Computed values

- diamond (C), B_C–O_C pair, charge 0, spin 1/2, about Cs symmetry, nucleus: C with 4 C at 1.53 to 1.55 Å, 2.33 Å from the atom with the most spin: DD-PBE0 on HSE06 geometries A_iso(¹³C) 37.5 MHz, ¹³C anisotropic hyperfine parameter b (A∥ = a + 2b) 4.25 MHz, Voronoi atomic spin population ρ 0.036 electrons
- 4H-SiC (space group P63mc), S on C's site next to Ti on Si's site, 4H polytype, charge +1, spin 1/2, on the quasi-cubic site of C and the quasi-cubic site of Si, about Cs symmetry, nucleus: C with 4 Si at 1.87 to 1.89 Å, 4.05 Å from the atom with the most spin, mean of 2 alike: PBEsol on HSE06 geometries (remark: not fully relaxed) A_iso(¹³C) 21.3 MHz, ¹³C anisotropic hyperfine parameter b (A∥ = a + 2b) 1.00 MHz, Voronoi atomic spin population ρ 0.012 electrons